Calculated properties

We ran DFT-PBE on Na₂CuAgCo₄O₈ (space group P1̄, No. 2) (remark: doubtful: it includes the strain energy of another functional's geometry) and found that its E_mix (ref. NaAgCo₂O₄ and NaCuCo₂O₄, both C2/m) is 8.386 meV atom⁻¹.